A surface Ta atom (bonded to 5 N, and to F and Mo of the adsorbate; 0.2 Å below the adsorbate-free surface's top heavy atom) beside reacted MoF6 (split into F5Mo (on N and Ta) and F (on Ta)) on uncovered, distorted (100) face of TaN in its cubic phase (θ = 0.65 nm⁻²) was studied in r2SCAN ΔSCF on r2SCAN+rVV10 geometries (remark: its lab check passed, but had no case like this; the thin slab distorts; the surface is metastable, as it has a lower form; the slab is probably too thin, so it may be 0.4 eV off; its calibration, in a metal, may not carry over; other products may be lower), where its core-level Ta 4f7/2 binding energy (from the Fermi level, calibrated to one measured line) equals 24.42 eV.
Within r2SCAN ΔSCF on r2SCAN+rVV10 geometries, a Ta atom (in C10H29N4Ta; bonded to 4 N, and to O of the surface) of reacted Ta(NtBu)(NMe2)3 (turned into C10H29N4Ta (with H2 from the slab, on O)) on α-cristobalite SiO₂(101) with 4.9 Q³ silanols/nm² (θ = 0.61 nm⁻²) (remark: its lab check passed, but had no case like this; its calibration, in a metal, may not carry over; other products may be lower; less sure for a transition metal in a compound) is found to have a core-level Ta 4f7/2 binding energy (from the vacuum level of the adsorbate-free surface, calibrated to one measured line) of 30.51 eV.